We ran r²SCAN+rVV10 on a Si(100)-(2×1) slab with one H per dimer atom, after 2.5 HCl molecules per nm² are adsorbed (A = 1.18 nm² per surface cell) (remark: a rebuilt layer, which a real surface needn't reach; this method missed its lab check on level shifts) and found that its E_VBM − E_vac of the slab is -5.62 eV and its CBM of the slab vs. vacuum is -4.03 eV.